1. (10-10)-oriented RbVBr₃ surface in P6₃/mmc, 6.3 Å thick: r2SCAN computed E_gap 1.61 eV
2. Cd₄ZnS₄Se in R3m: HSE06 computed E_gap 2.08 eV
3. Ba₂LaO₃, (001) thin film, ~12 Å thick, indexed on the ordered crystal's axes, outermost Ba replaced by Sr: MS-B86bl computed E_gap 0.00 eV
4. (010)-oriented Cs₂PdSb₂ surface in Cmcm, 15.1 Å thick: HSE06 (remark: doubtful: the k-points may have missed a band edge, or a crossing of bands) computed E_gap 1.33 eV
5. BaSrCu2Si2, (11-20) film, about 8 Å thick, with Ca for the outermost Ba: HSEsol+SOC (remark: doubtful: so small a gap may close between the k-points) computed E_gap 0.08 eV
6. (010)-oriented barytocalcite BaCaC₂O₆ surface, 10.4 Å thick: HISS computed E_gap 6.52 eV
7. lutetium oxyselenide in P6₃/mmc: SCAN+rVV10 computed E_gap 2.29 eV
8. InSn3Bi in P21/m, (010) surface, 8.0 Å film: HISS+SOC computed E_gap 0.00 eV